r²SCAN+D3(BJ) gives a sheet of NbS2H (R3m) (1 layer) an E_form of -1.0 eV per atom.
hybrid DFT (HSE06) gives CdK2Cs2P2 (R-3m, #166) an E_form of -0.4 eV per atom.
rev-vdW-DF2 predicts that a 2D slab of ordered Hf0.6Zr0.4Se2 (C2/m, #12) (1 layer thick) (remark: doubtful: it includes the strain energy of another functional's geometry) has an E_form of -1.3 eV per atom.
DFT-PBEsol gives In2SrBa2As4 (C2/m, #12) an E_form of -0.9 eV per atom.
DFT (r2SCAN) gives Sc2SbS (R3m, #160) an E_form of -1.5 eV per atom.
DFT-PBEsol gives Rh6VTi5 (Immm, #71) an E_form of -0.7 eV per atom.
hybrid DFT (HSE06) gives Os7Ru2As6 (R3) (remark: doubtful: it includes the strain energy of another functional's geometry) an E_form of 0.2 eV per atom.
PET-OMat-S (machine-learned potential) gives NiFe3Mn8As4 (P-43m, #215) an E_form of -0.1 eV per atom.
DFT (r2SCAN) predicts that CGe3 (Pmmn, #59) has an E_form of 0.4 eV per atom.
vdW-DF-C09 predicts that Mg3Sc3CuGe2 (P-62m) (remark: doubtful: it includes the strain energy of another functional's geometry) has an E_form of -0.5 eV per atom.
DFT-PBEsol gives InAuPd2Sc4 (R-3m, #166) an E_form of -0.8 eV per atom.
rVV10 predicts that RuS (P4/nmm, #129) has an E_form of -0.4 eV per atom.
hybrid DFT (HSE06) predicts that Ga3In3PAs5 (Cm, #8) has an E_form of -0.4 eV per atom.
r²SCAN+D3(BJ) gives ZnSr2O2I2 (I4/mmm, #139) an E_form of -2.3 eV per atom.
DFT-PBEsol predicts that Ga2AlIn3As3Sb3 (P31m, #157) has an E_form of -0.2 eV per atom.
PET-MAD-S 1.6+D3(BJ) (machine-learned potential) gives HfTiSnS6 (Cm) an E_form of -1.3 eV per atom.
DFT (LDA) predicts that PtMnSeS3 (Pm, #6) (remark: not the ground state; doubtful: it includes the strain energy of another functional's geometry) has an E_form of -0.5 eV per atom.
WC gives YNbN2O (Pmc21) (remark: doubtful: it includes the strain energy of another functional's geometry) an E_form of -2.0 eV per atom.
rMS-RPBEl gives GaBa2AsP (Pmmn, #59) (remark: doubtful: it includes the strain energy of another functional's geometry) an E_form of -0.9 eV per atom.
hybrid DFT (HSE06) predicts that Rh6Ca2B (Fm-3m, #225) (remark: doubtful: it includes the strain energy of another functional's geometry) has an E_form of -0.4 eV per atom.
DFT-PBEsol predicts that NiV (P4/mmm, #123) has an E_form of -0.2 eV per atom.
r²SCAN+D3(BJ) predicts that Ta2AlLaO8 (Cm, #8) has an E_form of -3.3 eV per atom.
hybrid DFT (HSE06) predicts that InAl3La4Se8 (Cm, #8) has an E_form of -1.6 eV per atom.
r²SCAN+SOC predicts that Hf4SbAsP2 (P-6m2) (remark: doubtful: it includes the strain energy of another functional's geometry) has an E_form of -1.2 eV per atom.
hybrid DFT (HSE06) gives Hf3N4 (Pnma, #62) an E_form of -1.7 eV per atom.
DFT-PBEsol predicts that Pt2Nb3TiTa2 (C2, #5) has an E_form of -0.5 eV per atom.
SOGGA gives BaLi2SiTe4 (I-42m, #121) (remark: doubtful: it includes the strain energy of another functional's geometry) an E_form of -0.8 eV per atom.
DFT (r2SCAN) predicts that NiCo4 (I4/m, #87) (remark: doubtful: it includes the strain energy of another functional's geometry) has an E_form of 0.0 eV per atom.
PET-OMat-S (machine-learned potential) gives B10N8AsP (C222, #21) an E_form of -0.7 eV per atom.
hybrid DFT (HSE06) gives NbZnGa (P4/nmm) (remark: doubtful: it includes the strain energy of another functional's geometry) an E_form of -0.3 eV per atom.
DFT (r2SCAN) predicts that Ba8Ir4Cu3Au (R3m) (remark: doubtful) has an E_form of -0.2 eV per atom.
PET-OMat-S (machine-learned potential) gives Pt2Ge (Pnma, #62) an E_form of -0.3 eV per atom.